Calculated properties

Ru2RhAl3 (Pmmm) by DFT-PBE → E_f -0.81 eV per atom